Calculated properties

| formula | system | theory | remark | H_rel (298 K, separated reactants as zero) [kJ mol⁻¹] |
|---|---|---|---|---|
| product complex of the gas-phase silylation Ni(dmap)2 + Si2H6 → Ni(SiH3)(dmap) + SiH3OCH(CH2N(CH3)2)(CH3) | singlet; dmap: 1-dimethylamino-2-propoxide | r²SCAN-D4//ωB97X-D3(BJ) (ωB97X-V for some structures) | not checked against measurements; spin-contaminated | -42.1 |
| gas-phase WH2F4 + BH3 ligand-exchange product complex before dissociation into WH3F3 and BH2F | singlet state | ωB97M-V//ωB97X-D3(BJ) | not checked against measurements | -149.1 |
| pre-reaction complex of the gas-phase protolysis Si(CH3)2(OH)2 + H2O → Si(CH3)(OH)3 + CH4 | singlet state | r²SCAN-D4//ωB97X-D3(BJ) | not checked against measurements | -28.3 |
| the reactant complex of the gas-phase oxidative addition Cu(acac) + HCl → CuH(acac)Cl | singlet; acac: acetylacetonate | PBE0-D3(BJ)//ωB97X-D3(BJ) | not checked against measurements | -55.2 |
| intermediate of the gas-phase reaction RuCp2 + Si(OH)(OSiH3)3 → RuCp(OH) + Si(OSiH3)3(cyclo[CHCHCHCHCH]) | singlet, with both the old and the new bonds; second reactant: a molecular model of a lone silanol; surface modeled: silica | r²SCAN-D4//ωB97X-D3(BJ) | not checked against measurements | 179.9 |
| product complex of the gas-phase protolysis Rh(hfac)(CO)2 + CH3CH(CH3)OH → Rh(CH3CH(CH3)O)(CO)2 + Hhfac | singlet; Hhfac: hexafluoroacetylacetone (enol), hfac: hexafluoroacetylacetonate | ωB97M-V//ωB97X-D3(BJ) | not checked against measurements | 101.0 |
| the product complex of the gas-phase ligand exchange ReCl5 + SiH(CH3)3 → ReHCl4 + SiCl(CH3)3 | triplet | ωB97M-V//ωB97X-D3(BJ) (ωB97X-V for some structures) | not checked against measurements; strong spin-orbit coupling is left out | -95.0 |
| gas-phase Mo(CH3)Cl3 + Al(CH3)3 ligand-exchange product complex before dissociation into Mo(CH3)2Cl2 and Al(CH3)2Cl | S = 1 | PBE0-D3(BJ)//ωB97X-D3(BJ) | not checked against measurements | -136.4 |